Calculations on Al-terminated Al3Ti(110) with subsurface interstitial Si (most stable subsurface site within 2.15 Å of the surface, 1.4 Si per nm²) with r2SCAN+rVV10 on rescaled rev-vdW-DF2 geometries (remark: the same calculation in rev-vdW-DF2 missed its lab check on pure metals; metastable, as a structure with a displaced host atom lies over 1 eV lower) yield an absorption energy (Si taken from solid Si, negative if exothermic) of 1.48 eV.

Calculations on interstitial F in the subsurface of Co/Si-terminated CoSi2(110) (most stable subsurface site within 2.15 Å of the surface, 1.2 F per nm²) with RPBE on rescaled rev-vdW-DF2 geometries (remark: the same calculation in rev-vdW-DF2 missed its lab check on pure metals) yield a reaction energy for HF(g) → F(absorbed) + ½ H2(g) (negative if exothermic) of 3.21 eV and a ΔE relative to on-surface F of 4.21 eV.

With r2SCAN+rVV10 on rescaled rev-vdW-DF2 geometries, we obtain for subsurface interstitial P under the Si-terminated TaSi2(10-12) surface (1.0 P atoms/nm², most stable site up to 2.15 Å deep) (remark: the same calculation in rev-vdW-DF2 missed its lab check on pure metals; a host atom moved far off its site; metastable, as a structure with a displaced host atom lies over 1 eV lower) a solution energy of phosphorus with respect to gaseous PH3 less 3/2 H2 (exothermic negative) of 2.88 eV and a ΔE relative to on-surface P of 4.28 eV.

Calculations on subsurface interstitial S under the Cu(100) surface (1.7 S atoms/nm², most stable site 2.15 to 4.3 Å deep) with RPBE on rescaled rev-vdW-DF2 geometries (remark: the same calculation in rev-vdW-DF2 missed its lab check on pure metals) yield an absorption energy (S referenced to gas-phase H2S − H2, negative = exothermic) of 2.56 eV and a ΔE relative to on-surface S of 3.92 eV.

With BEEF-vdW on rescaled rev-vdW-DF2 geometries, we obtain for subsurface interstitial O under the Al/Ru-terminated RuAl(110) surface (1.3 O atoms/nm², most stable site 2.15 to 4.3 Å deep) (remark: the same calculation in rev-vdW-DF2 missed its lab check on pure metals) an absorption energy (O referenced to gas-phase H2O − H2, negative = exothermic) of 1.60 eV and a ΔE relative to on-surface O of 2.24 eV.

With RPBE on rescaled rev-vdW-DF2 geometries, we obtain for subsurface interstitial N under the Si/Ti-terminated TiSi(210) surface (axes b < c < a, 1.0 N atoms/nm², most stable site up to 2.15 Å deep) (remark: the same calculation in rev-vdW-DF2 missed its lab check on pure metals) a solution energy of nitrogen with respect to gaseous NH3 less 3/2 H2 (exothermic negative) of 0.73 eV and a ΔE relative to on-surface N of 0.71 eV.

Calculations on interstitial S in the subsurface of Si/Ti-terminated Ti5Si3(0001) (most stable subsurface site within 2.15 Å of the surface, 2.1 S per nm²) with RPBE on rescaled rev-vdW-DF2 geometries (remark: the same calculation in rev-vdW-DF2 missed its lab check on pure metals) yield an absorption energy (S referenced to gas-phase H2S − H2, negative = exothermic) of -2.19 eV and a ΔE relative to on-surface S of 0.49 eV.

Calculations on Sc-terminated ScSi(010) with subsurface interstitial N (c < a < b axes, N loading 1.7 atoms/nm², preferred subsurface site, 2.15–4.3 Å deep) with RPBE on rescaled rev-vdW-DF2 geometries (remark: the same calculation in rev-vdW-DF2 missed its lab check on pure metals; run without spin, though it may be magnetic) yield a solution energy of nitrogen with respect to gaseous NH3 less 3/2 H2 (exothermic negative) of 0.35 eV.